DFT results

Within PBEsol, Cu<sub>6</sub>AlSn (P-6m2) (remark: doubtful) is found to have a formation energy referenced to the P63/mmc phases of Cu<sub>3</sub>Sn and Cu<sub>3</sub>Al of 19.24 meV per atom.